| compound | case | method | remark | result |
|---|---|---|---|---|
| polar orthorhombic (Pca21) ZrO2 with Lu on 6.25% of the cation sites and compensating vacancies on 1.56% of the O sites | (001) film at 0% biaxial strain, one quasi-random Zr30Lu2O63 cell | DFT (PBEsol) | not checked against measurements | calculated E_g (counting any defect levels) 3.3 eV |
| wz-AlN:In (8.33 at.% of cations) with In in unbroken [0001] columns | σ = 0, Al₄₄In₄N₄₈ supercell | HSE06 on r²SCAN+rVV10 geometries | this method missed its lab check | calculated E_g (counting any defect levels) 4.9 eV |
| wurtzite Ga₀.₇₅Sc₀.₂₅N alloyed with La at 2.08% of the cation sites | fully relaxed, single Ga₃₅Sc₁₂LaN₄₈ SQS | DFT (PBEsol) | the same calculation in HSE06 missed its lab check | calculated E_g (counting any defect levels) 2.3 eV |
| an antiparallel bilayer of GaS in AbbA BaaB stacking | sites lettered from the bottom, anions in capitals | DFT-LDA | not checked against measurements | calculated E_g 2.0 eV |